Computed values

When a two-dimensional crystal of HfS₂ is calculated with PBE, the average in-plane Young's modulus of the sheet is 77.61 N/m.
We ran rigid-ion Morse (force field) on orthorhombic GeO₈Si₂Sn (Pmmm, orthorhombic) ((001) in-plane biaxial strain of +2%) and found that its cell volume per atom is 9.8 Å³/atom.
We ran MACE-MPA-0 (machine-learned potential) on B-type La2O3 (C2/m) and found that its formation enthalpy is -3.59 eV atom⁻¹. Measurements on La2O3 (A-type, P-3m1) find a formation enthalpy of -1794 kJ/mol.
When tetragonal Ga₃PdSm (I4̄m2, tetragonal) is calculated with r²SCAN, the cell volume per atom is 19.2 Å³/atom.
We ran PET-OMat-S (machine-learned potential) on monoclinic InN₃Sc₂ (C2/m, monoclinic) and found that its formation enthalpy is -1.20 eV atom⁻¹.
When monoclinic CaCd₂Cl₈Mg (P2/m, monoclinic) (+1.12% [010]/[100] shear strain) is calculated with optB88-vdW, the strain-induced change in total energy is 0.162 meV atom⁻¹ and the shear stress is 0.185 GPa.
We ran PET-MAD-S 1.6+D3(BJ) (machine-learned potential) on InGa2As3 (P3m1) (-0.8% biaxial strain in the (10-10) plane) and found that its lowest zone-centre optic mode frequency (negative when imaginary) is 44.46 cm-1.
We ran PBE on cubic CPbSc₃ (Pm3̄m, cubic) ((001) in-plane biaxial strain of -0.75%) and found that its mass per unit volume is 6.275 g/cc, its mean NN distance is 2.455 Å, its shortest Sc–neighbor distance in the first coordination shell is 2.263 Å, its distance from scandium to the furthest atom in its first coordination sphere is 2.287 Å and its lattice strain Δd/d0 of the (001) planes is 0.296 %.
When hexagonal AlC₂CdZr₄ (P6̄m2, hexagonal) ((0001) in-plane biaxial strain of -1.5%) is calculated with LDA, the theoretical energy gap is 0.00 eV.
We ran r²SCAN on cubic CdCs₂F₆Mo (Fm3̄m, cubic) and found that its maximum local spin moment is 1.766 μ_B.
We ran PET-OMat-S+D3(BJ) (machine-learned potential) on orthorhombic O₆Si₂Ti (C222, orthorhombic) and found that its cell volume per atom is 15.8 Å³/atom.
We ran PBE+D3(BJ) on hexagonal BiSe₄Ta (P6̄m2, hexagonal) ((0001) in-plane biaxial strain of -0.75%) and found that its theoretical energy gap is 0.00 eV.
We ran LDA on NaAg2SbS4 (I-42m) and found that its cell volume per atom is 23.7 Å³/atom.
We ran PBEsol on orthorhombic AgAlCoSb (Pmn2₁, orthorhombic) and found that its electronic DOS in a window of about ±0.2 eV centered on the Fermi energy is 0.561 states/eV per atom.
When a two-dimensional crystal of Mo₃SSe₇W (both in-plane lattice constants changed by +1%) is calculated with r²SCAN, the average electron effective mass is 0.43 mₑ.
We ran PBE on rhombohedral MgN₂Sn (R3m, rhombohedral) and found that its cell volume per atom is 14.5 Å³/atom.